We ran r2SCAN with HSE06 band edges + a polaron self-interaction correction on F on O's site in HfO2 [Pca21] (on the 4a site with 3 Hf + 1 O neighbours at a mean 2.21 Å) (remark: a charge may not be stable; the host's gap may be too narrow; the carriers probably lie mostly on the host's atoms; this method missed its lab check) and found that its (0/+1) level relative to the valence band maximum is 5.41 eV, its donor ionization energy (0/+1) is 0.67 eV, its acceptor ionization energy (−1/0) is 5.45 eV and its (−1/0) level's depth below the conduction band minimum is 0.63 eV.
When a S-for-Si substitution in 4H-SiC [P63mc] (Si(k) site, total magnetization 1 μ_B (q = +1) and 0 μ_B (q = 0)) is calculated with HISS (remark: the same atoms are lower as another defect; this method missed its lab check), the (0/+1) level relative to the valence band maximum is 2.56 eV and the donor ionization energy (0/+1) is 1.12 eV. Measurements on SiC (4H, P63mc) find a defect level below the conduction band of 275 meV (for S, donor, hexagonal site (assignment uncertain), Hall effect).
We ran r2SCAN with HSE06 band edges on a K-for-Si substitution in α-Si3N4 [P31c] (6c Wyckoff site, 4 N neighbors, mean distance 1.74 Å) (remark: an unsure finite-size correction; the host's gap may be too narrow) and found that its (−3/−2) level relative to the valence band maximum is 3.48 eV and its (−3/−2) level's depth below the conduction band minimum is 2.66 eV.
We ran r2SCAN+rVV10 on an adjacent V_Mo–H_ad pair in a free-standing 2H-MoS2 monolayer (remark: such values missed their lab check) and found that its (−2/−1) level relative to the valence band maximum is 2.03 eV, its (−2/−1) level's depth below the conduction band minimum is -0.26 eV and its charge-state transition energy E(-1/-2) on the absolute vacuum scale is -4.13 eV.
We ran HSE06 + a hydrogenic model with r2SCAN's band mass on P on a lattice site in Si (remark: this method missed its lab check) and found that its (0/+1) level relative to the valence band maximum is 1.11 eV and its donor ionization energy (0/+1) is 0.03 eV. Experiment gives Si (Fd-3m) a defect level above the valence band of 1.056 eV (for P, donor) and a defect level below the conduction band of 45.5 meV, or 0.0455 eV (single crystal, for P, donor).
We ran HSE06 on a W-for-In substitution in monoclinic InGaZnO4 [P2/m] (no cation disorder, lowest-energy defect geometry at each charge) (remark: not checked against measurements) and found that its (+1/+2) level relative to the valence band maximum is 2.64 eV, its pressure coefficient of the (+2/+1) transition level relative to the valence band maximum is -22 meV/GPa and its pressure derivative of the (+2/+1) level depth below the conduction-band minimum is 45 meV/GPa.